crystal  space group  theory  result
Ba3Ca7  C2/m  r²SCAN  elastic tensor component C11 18.4 GPa; elastic tensor component C12 12.7 GPa; elastic tensor component C13 8.7 GPa; elastic tensor component C22 17.4 GPa; elastic tensor component C23 11.1 GPa; elastic tensor component C33 20.7 GPa
C28H22Cd3O20P4  No. 2  r2SCAN+rVV10  elastic tensor component C44 22.9 GPa; elastic tensor component C55 10.6 GPa; elastic tensor component C66 8.7 GPa; elastic tensor component C14 2.0 GPa; elastic tensor component C15 -1.6 GPa; elastic tensor component C16 0.7 GPa